TaNb$_3$C$_2$N$_2$ in No. 139 / PET-OMAD-S (machine-learned potential) / v$_t$ (polycrystal) 3.979 km/s / θ$_D$ from the mean sound velocity 598.3 K
Co2AlBi in P2_1, (001) face, 15.0 Å film / DFT (PBE) / average distance from each atom to its closest neighbor 2.432 Å / film thickness measured between the outermost atomic centers 15.37 Å / shortest nearest-neighbor distance 2.306 Å
LaYO3 in P3m1, (11-20) surface, 5.7 Å film / DFT (PBE) / computed lowest direct band-gap energy E$_{dir}$ 2.806 eV
(110) FeRu surface in No. 123, t$_{film}$ = 3.6 Å / DFT (LDA) (remark: doubtful) / N(E) within ~0.2 eV of E$_F$ 2.200 states/eV per atom
Na$_3$AgLi$_4$S$_4$ in No. 215 / HSEsol / computed band gap 3.21 eV
Ta$_2$NbN$_3$ in No. 174 / DFT (PBE) / C$_{33}$ 632.8 GPa / C$_{44}$ 179.4 GPa
Ga4AlBi5 (100) surface in Imm2, 4.5 Å film / DFT (PBEsol) / average distance from each atom to its closest neighbor 2.708 Å / film thickness measured between the outermost atomic centers 2.919 Å / shortest nearest-neighbor distance 2.704 Å
yttrium orthoaluminate in No. 167 / DFT (r2SCAN) / computed band gap 5.67 eV
Ga$_5$AlN$_6$ in No. 8, neutral Ga vacancy ($\mathrm{V_{Ga}}$) (site 4 of 5), 36-atom cell, chemical potentials of the pure elements / PBE+D3(BJ) (remark: doubtful: it includes the strain energy of another functional's geometry) / E$_f$ 7.47 eV
AgInI$_4$ in No. 10, isolated sheet, 2-layer slab / DFT (r2SCAN) / E$_{vac}$ − E$_{CBM}$ 4.95 eV
(001) FeCo$_2$ surface in No. 63, t$_{film}$ = 10.2 Å / DFT (PBEsol) / work function φ 5.12 eV
Zn$_2$GeP$_2$Cl$_2$ in No. 5, isolated sheet, 2-layer slab / HSE06@PBE (remark: doubtful) / E$_{vac}$ − E$_{CBM}$ 3.66 eV